Simulation summary

Formula & Space group & System & Method & Remark & Result \\
\hline
cubic diamond (C) & - & substitutional fluorine dopant, uncharged, spin moment 1 μ$_B$ per defect, 1e20 defects per cm³ & r2SCAN + T-matrix and Boltzmann transport & this method missed its lab check; leaves out scattering by the defect's spin or reorientation & phonon thermal conductivity at 300 K with the defect's mass mismatch but unchanged force constants 1620 W/m-K; κ$_{lat}$ at 300 K with the defect modeled as a pure force-constant perturbation 690 W/m-K \\
wurtzite AlN & - & cerium-on-aluminum substitution, defects of charge +1 at 1×10²⁰ cm⁻³, no scattering by free electrons or holes, mean over crystal directions & PBEsol (partly with r2SCAN force constants) + T-matrix and Boltzmann transport & the same calculation in r2SCAN missed its lab check on dopants that give free carriers; the defect's scattering is probably a little low & κ$_{lat}$ at 300 K with the defect modeled as a pure force-constant perturbation 123 W/m-K \\
β-Ga$_2$O$_3$ & C2/m & antimony-on-gallium substitution, octahedral Ga site, +2 charge state, phonon-carrier scattering neglected, defect concentration 1×10²⁰ cm⁻³, lattice parameters b < c < a & r2SCAN + T-matrix and Boltzmann transport & this method missed its lab check on dopants that give free carriers; the defect's scattering is probably a little low & κ$_{ph}$ (∥ a, 300 K) 13.1 W/m-K; lattice contribution to the thermal conductivity along [010] at 300 K 20.7 W/m-K; lattice thermal conductivity κ$_L$ along c* at 300 K 17.0 W/m-K \\
3C-SiC & - & lithium-on-carbon substitution, charge state +3, off-site Li (interstitial–vacancy-like), free-carrier scattering neglected, defect concentration 1×10²⁰ cm⁻³ & HSE06 (partly with r2SCAN force constants) + T-matrix and Boltzmann transport & the same calculation in r2SCAN missed its lab check on dopants that give free carriers; the defect's scattering is probably a little low; may not be converged in the phonon mesh; from a small supercell, whose images affect the defect strongly & lattice thermal conductivity (T = 300 K, boundary mean free path Λ$_b$ = 20 nm) 28.3 W/m-K; lattice thermal conductivity (T = 300 K, boundary mean free path Λ$_b$ = 100 nm) 57.3 W/m-K; lattice thermal conductivity (T = 300 K, boundary mean free path Λ$_b$ = 1000 nm) 93.6 W/m-K \\
wurtzite GaN & P6$_3$mc & gold-on-gallium substitution, q = +1, S = 3/2, without phonon–carrier scattering, orientational average & HSE06 (partly with r2SCAN force constants) + T-matrix and Boltzmann transport & the same calculation in r2SCAN missed its lab check on dopants that give free carriers; the defect's scattering is probably a little low; leaves out scattering by the defect's spin or reorientation; from a small supercell, whose images affect the defect strongly & phonon thermal conductivity at 300 K and a defect density of 1 × 10¹⁷ cm⁻³ 237 W/m-K; lattice thermal conductivity at 300 K for a defect concentration of 1 × 10¹⁸ cm⁻³ 225 W/m-K; phonon contribution to the thermal conductivity at 300 K with 1 × 10¹⁹ defects per cm³ 180 W/m-K; κ$_{ph}$ (T = 300 K, N$_{def}$ = 1 × 10²⁰ cm⁻³) 88.6 W/m-K; lattice thermal conductivity κ$_L$ (300 K, 1e21 defects/cm³) 28.4 W/m-K \\
ZnInGaO$_4$ (zinc indium gallium oxide) & R3m & boron-on-zinc substitution, ordered cell, q = +1, no phonon-electron scattering, n$_{def}$ = 1e20 cm⁻³, isotropic average & HSE06 (partly with r2SCAN force constants) + T-matrix and Boltzmann transport & the same calculation in r2SCAN missed its lab check on dopants that give free carriers; the defect's scattering is probably a little low; the real, disordered material conducts heat much less well & κ$_{lat}$ at 300 K with the defect modeled as a pure force-constant perturbation 19.1 W/m-K \\
rock-salt MgO & - & hafnium-on-magnesium substitution, defect charge +2, carrier-phonon scattering not included & r2SCAN + T-matrix and Boltzmann transport & this method missed its lab check on dopants that give free carriers; the defect's scattering is probably a little low & phonon thermal conductivity at 300 K and a defect density of 1 × 10¹⁷ cm⁻³ 53.7 W/m-K; lattice thermal conductivity at 300 K for a defect concentration of 1 × 10¹⁸ cm⁻³ 53.4 W/m-K; phonon contribution to the thermal conductivity at 300 K with 1 × 10¹⁹ defects per cm³ 50.2 W/m-K; κ$_{ph}$ (T = 300 K, N$_{def}$ = 1 × 10²⁰ cm⁻³) 35.7 W/m-K; lattice thermal conductivity κ$_L$ (300 K, 1e21 defects/cm³) 13.3 W/m-K \\
wurtzite ZnO & P6$_3$mc & calcium-on-zinc substitution, charge state 0, 1×10²⁰ defects per cm³ & HSE06 (partly with r2SCAN force constants) + T-matrix and Boltzmann transport & the same calculation in r2SCAN missed its lab check & κ$_L$ (⊥ c, 300 K) 44.8 W/m-K; lattice thermal conductivity along the c axis at 300 K 43.0 W/m-K \\
α-Al$_2$O$_3$ & R$\bar{3}$c & Al vacancy, charge state -3, free-carrier scattering neglected, directionally averaged & PBEsol (partly with r2SCAN force constants) + T-matrix and Boltzmann transport & the same calculation in r2SCAN missed its lab check on dopants that give free carriers; the defect's scattering is probably a little low; the change in the bonds probably reaches beyond the atoms calculated; a lower structure may have been missed; this charge state may not be the stable one & phonon thermal conductivity at 300 K and a defect density of 1 × 10¹⁷ cm⁻³ 36.4 W/m-K; lattice thermal conductivity at 300 K for a defect concentration of 1 × 10¹⁸ cm⁻³ 36.3 W/m-K; phonon contribution to the thermal conductivity at 300 K with 1 × 10¹⁹ defects per cm³ 35.1 W/m-K; κ$_{ph}$ (T = 300 K, N$_{def}$ = 1 × 10²⁰ cm⁻³) 27.7 W/m-K; lattice thermal conductivity κ$_L$ (300 K, 1e21 defects/cm³) 14.4 W/m-K \\
cubic GaAs & - & silver-on-gallium substitution, charge state -2, free-carrier scattering neglected, defect concentration 1 × 10²⁰ cm⁻³ & r2SCAN + T-matrix and Boltzmann transport & this method missed its lab check on dopants that give free carriers; the defect's scattering is probably a little low & κ$_{lat}$ at 300 K with the defect modeled as a pure force-constant perturbation 26.4 W/m-K \\